Computed values

## Na2Cu2Si4O11 [P-1]
r2SCAN results
average electron effective mass: 7.50 mₑ

## Na5Hf2F13 [C2/m]
r2SCAN results
average electron effective mass: 0.69 mₑ

## Rb2GaWF6 [Fm-3m]
r2SCAN+U results
average electron effective mass: 1.80 mₑ

## Rb3KCaCl6 [R-3c]
r2SCAN+rVV10 results
average electron effective mass: 0.46 mₑ